DFT results

Calculations on a sheet of Mo5S3Se7 (Cm) (2 layers) with rVV10 yield a calculated energy gap of 1.09 eV.
Calculations on MgHg2Zn2Te5 (I-4m2) with PET-OMat-S (machine-learned potential) yield an arithmetic mean of the Voigt and Reuss shear moduli of 15.64 GPa, an isotropic Young's modulus in the Voigt–Reuss–Hill (VRH) scheme of 41.01 GPa, a stiffness matrix element C11 of 60.70 GPa, a stiffness matrix element C12 of 17.20 GPa, a stiffness matrix element C13 of 30.07 GPa and a stiffness matrix element C33 of 49.26 GPa.
Calculations on V_Cd[0] (site 1 of 2) in Zn4Cd2SeTe5 (P3m1, #156) (36-atom cell, from the pure elements) with LDA (remark: doubtful: it includes the strain energy of another functional's geometry) yield an energy of formation of 2.13 eV.
With PBEsol, we obtain for Mg3Pd (P63/mmc) a ΔHf of -0.39 eV/atom.
With OFR2, we obtain for Au4Pd2Ca (I4/mmm, #139) a near-Fermi-level density of states (DOS, window half-width ≈ 0.4 eV) of 0.374 states/eV per atom.
Calculations on the (010) surface of Al3BP3As (Pmm2) (9.3 Å film) with N12-SX yield a calculated energy gap of 0.71 eV.
With r2SCAN, we obtain for the (110) surface of Hf2Zr3C2N3 (I4/mmm) (4.6 Å film) a surface energy per unit area of 1.80 J/m^2.
With revTPSS, we obtain for Mo_Al in L21 AlRu2Nb (1 in 8) (remark: doubtful: it includes the strain energy of another functional's geometry) a ΔE_sub of 2.88 eV.
With HISS, we obtain for Zr3MgC2 (P63/mmc, #194) a near-Fermi-level density of states (DOS, window half-width ≈ 0.4 eV) of 0.369 states/eV per atom.
With PBEsol, we obtain for Sb substituting for S in chalcopyrite CuAlS2 (I-42d) (1 in 16) (remark: doubtful) a total magnetic moment per cell of 0.104 μB and a largest atomic spin magnetic moment of 0.022 μB.
Calculations on the (10-10) surface of WMoC (P-3m1) (7.9 Å film) with HSE06 yield a calculated energy gap of 0.00 eV.
Calculations on AlIn2N3 (R3, #146) with HSE06 yield a calculated widest gap in the density of states around EF of 1.716 eV and a calculated E_LUMO − E_HOMO of 1.716 eV.